compound; symmetry; system; theory; γ_surf [J m⁻²]
ScInS2; P63/mmc; (11-20) surface, 9.2 Å film; DFT (PBEsol); 0.68